Simulation summary

| Formula | Space group | Theory | Remark | Heat of formation [eV atom⁻¹] |
|---|---|---|---|---|
| BaCdPF | P4/nmm, No. 129 | WC | - | -2.01 |
| RbLi3O2 | P-3m1 | GGA-PBE | - | -1.39 |
| Nb₅C₆ | P6₃/mcm, No. 193 | GGA-PBE | - | -0.16 |
| Hf₂ZrO₆ | P-3m1, No. 164 | SevenNet-0 (machine-learned potential) | - | -3.44 |
| Zn6SeS2Te3 | P31m | PET-OMat-S (machine-learned potential) | - | -0.57 |
| RbScRu₂O₆ | I-42m, No. 121 | GGA-PBEsol | - | -1.59 |
| Re₂S₃Te | P3m1, No. 156 | GGA-PBEsol | doubtful: it includes the strain energy of another functional's geometry | -0.19 |
| Tl₂SbBi | P4/mmm, No. 123 | DFT-LDA | - | 0.03 |
| BaSnS₂ | P2₁/c, No. 14 | GGA-PBE | doubtful: it includes the strain energy of another functional's geometry | -1.26 |
| SrNaInHg | P4/nmm, No. 129 | GGA-PBE | - | -0.32 |
| SrCo₉P₅ | P6₃/mmc, No. 194 | GGA-PBE | - | -0.64 |
| Sn₂ZrTiO₆ | Pmm2, No. 25 | DFT-LDA | doubtful: it includes the strain energy of another functional's geometry | -2.76 |